Calculated properties

When a F substitutional on Cl (F_Cl) in Cl1 I2 Zr1 (#38) (dopant: F, 12.5%) is calculated with HISS (remark: doubtful), the theoretical widest gap in the density of states around E_F is 1.190 eV and the theoretical occupied-unoccupied gap is 1.190 eV.
When a neutral P vacancy in Y4AsP2 (P21/m) (28-atom cell, from the pure elements) is calculated with DFT-PBEsol, the defect formation enthalpy ΔH_f is 3.9 eV.
We ran DFT-HSE06 on Ge1 Ta1 Y1(100) (#129) (8.0 Å thick film) and found that its DOS near E_F (about ±0.2 eV) is 0.439 states/eV per atom.
When CdI2-type SiS2 is calculated with rVV10, the electron effective mass m* is 0.38 m_e.
When Pd1 Pt5 S3 Te9 (#8) is calculated with rev-vdW-DF2, the DOS near E_F (about ±0.4 eV) is 0.364 states/eV per atom and the ΔH_mix relative to Pt5PdS12 (C2/m) and Pt5PdTe12 (C2/m) is 38.51 meV per atom.
We ran DFT-r2SCAN on the neutral Zn vacancy (V_Zn) (site 3 of 6) in S5 Se1 Zn6 (#1) (36-atom host supercell) and found that its average outward displacement of the defect's nearest neighbors is -0.018 angstrom and its largest displacement magnitude among host-lattice atoms is 0.094 angstrom.
We ran DFT-PBEsol on Ag2 Ge1 S2 Se1 (#36) and found that its average volume per atom is 23 Å³ per atom.
We ran DFT-r2SCAN on LiGaSi2O6 clinopyroxene (#15) and found that its ΔE_f is -2.7 eV per atom.
We ran DFT-r2SCAN on an Y substitutional on Ti (Y_Ti) in cubic Ti2C (dopant: Y, 3.12%) and found that its cell length a is 8.671 angstrom, its mean dopant–neighbour distance over the 3 closest atoms is 2.367 angstrom and its relative change in volume per atom is 1.776 %.
When a 2D sheet of Ge2 H3 Si10 (chlorine replacing the outermost hydrogen) is calculated with DFT (LDA), the theoretical band-gap energy is 0.6 eV.
When Cd2 Hg1 Te3(100) (#31) (6.9 Å thick film) is calculated with SevenNet-l3i5 (machine-learned potential), the surface energy γ is 0.2 J m⁻².
When H3 Li1 Mg1(11-20) (#148) (5.0 Å thick film) is calculated with DFT-r2SCAN, the electron affinity χ is 1.8 eV.